Simulation summary

crystal  space group  experimental value  theory  E_above_hull [meV per atom]  cohesive energy [eV/atom]  density [g/cm^3]  heat of formation with spin-orbit effects included [eV/atom]
PbZrO3  P21/c  PbZrO3 (Pbam): density 8.3 g/cm³  DFT-r2SCAN  60  6.09  7.66  -2.629